Relaxed structures from a DFT study of atomic N adsorbed on Ge(110), with one H on each top Ge atom

They can include metastable forms and reference structures, such as a clean host or a free molecule. Learned potentials proposed many of the starting structures, and made any amorphous part.

A slab (Ge60H24N, net moment 1 μB), relaxed in r2SCAN+rVV10 with the first 24 atoms held:
85
Lattice="11.9997 0 0 0 11.3135 0 0 0 27" pbc="T T F"
H 2 0.518 5
H 6 0.518 5
H 10 0.518 5
H 0 3.724 5
H 4 3.724 5
H 8 3.724 5
H 2 6.175 5
H 6 6.175 5
H 10 6.175 5
H 0 9.381 5
H 4 9.381 5
H 8 9.381 5
Ge 2 1.414 6.253
Ge 6 1.414 6.253
Ge 10 1.414 6.253
Ge 0 2.828 6.253
Ge 4 2.828 6.253
Ge 8 2.828 6.253
Ge 2 7.071 6.253
Ge 6 7.071 6.253
Ge 10 7.071 6.253
Ge 0 8.485 6.253
Ge 4 8.485 6.253
Ge 8 8.485 6.253
Ge 0.001 4.243 8.234
Ge 4 4.242 8.234
Ge 8 4.244 8.233
Ge 2 5.656 8.233
Ge 6 5.656 8.233
Ge 10 5.655 8.233
Ge 0 9.898 8.235
Ge 4 9.898 8.234
Ge 8 9.901 8.233
Ge 2 11.311 8.233
Ge 6 11.312 8.232
Ge 10 11.311 8.228
Ge 2 1.41 10.227
Ge 6.001 1.411 10.225
Ge 9.999 1.411 10.218
Ge 4.002 2.826 10.225
Ge 8.001 2.828 10.223
Ge 11.998 2.826 10.224
Ge 2 7.067 10.227
Ge 6 7.069 10.229
Ge 10.002 7.068 10.23
Ge 0.001 8.485 10.229
Ge 3.999 8.484 10.228
Ge 8.001 8.48 10.226
Ge 9.996 0.015 12.221
Ge 0 4.23 12.226
Ge 4 4.235 12.224
Ge 8 4.24 12.221
Ge 2 5.646 12.216
Ge 6.002 5.655 12.221
Ge 9.999 5.652 12.22
Ge 4.001 9.898 12.221
Ge 8.007 9.899 12.236
Ge 11.992 9.905 12.219
Ge 1.999 11.309 12.219
Ge 6.004 11.309 12.217
Ge 2 1.422 14.194
Ge 6 1.425 14.188
Ge 9.992 1.437 14.223
Ge 0.003 2.811 14.21
Ge 3.999 2.805 14.197
Ge 7.991 2.821 14.201
Ge 2.005 7.074 14.185
Ge 6.01 7.096 14.204
Ge 9.991 7.094 14.204
Ge 0.006 8.458 14.181
Ge 3.999 8.464 14.19
Ge 8.002 8.495 14.228
H 2.004 0.518 15.443
H 6.004 0.517 15.435
H 3.998 3.703 15.449
H 7.973 3.723 15.449
H 2.001 6.182 15.44
H 5.992 6.185 15.446
H 10.011 6.183 15.446
H 0.032 9.343 15.446
H 3.983 9.36 15.443
H 0.023 3.715 15.456
N 9.968 0.471 15.81
H 9.14 11.202 15.892
H 10.775 11.175 15.903
